Calculated properties

Compound & Case & Functional & ΔE for the lowest-energy Co↔Zn site swap [eV] \\
\hline
L21 ZnCo$_{2}$Ge & elements: Co and Zn & r2SCAN & 1.36 \\